First-principles data

Within HSE06 on r2SCAN geometries, the 6 Ga atoms in amorphous In-Ga-Zn oxide (In:Ga:Zn = 10:1:1) (defect-free, quenched sample 7) (remark: such values missed their lab check; a learned potential made the glass) is found to have a mean absolute ⁷¹Ga quadrupolar coupling constant C_Q over all sites of 15.1 MHz and a mean gallium-71 quadrupolar coupling magnitude C_Q for the 4 atoms with 4 oxygen nearest neighbours of 13.6 MHz. Within r²SCAN, the 48 Ga atoms in amorphous Ga-Zn-O with Ga:Zn = 2:1 (defect-free, quenched sample 4) (remark: such values missed their lab check; a learned potential made the glass) is found to have a mean absolute ⁷¹Ga quadrupolar coupling constant C_Q over all sites of 16.6 MHz, a mean gallium-71 quadrupolar coupling magnitude C_Q for the 39 atoms with 4 oxygen nearest neighbours of 17.5 MHz and a mean gallium-71 quadrupolar coupling magnitude C_Q for the 9 atoms with 5 oxygen nearest neighbours of 12.7 MHz.